Simulation summary

| Crystal | Symmetry | Theory | Remark | Formation energy [eV/atom] |
|---|---|---|---|---|
| Au3TeO3F3 | R3 | PBEsol | - | -0.53 |
| Hg2Ge2Sb3P | C2 | PBEsol | - | 0.09 |
| Ge2Si9C5 | R3m | r²SCAN | - | 0.60 |
| Cs4CrSnBr12 | R-3m | r2SCAN+rVV10 | doubtful: it includes the strain energy of another functional's geometry | -1.63 |
| NiPtIn3 | P2/m | PET-OMat-S (machine-learned potential) | - | -0.30 |
| Y3AgAs2Te2 | P-4m2 | PBEsol | doubtful: it relaxed to a cell whose proportions differ from the given one's by over 8% | -0.87 |
| AlRh2Ta | P4/mmm | BEEF-vdW | - | -0.80 |
| PdPtSi2 | Pmc2_1 | PBEsol | - | -0.68 |
| Ni6TiSi | P4/mmm | PET-OMat-S (machine-learned potential) | - | -0.47 |
| W3CrO12 | I4mm | LDA | - | -2.29 |
| MgHg6S7 | R3m | r²SCAN | - | -0.40 |
| In6BAs7 | R3m | PBEsol | - | -0.01 |